DFT results

PBEsol+DMFT at 600 K, paramagnetic run on tetragonal CaNiN [P42/mmc] finished: Sommerfeld coefficient γ per formula unit from DMFT = 5.5 mJ/(mol K²), PM-state E_gap (DMFT) = 0.0 eV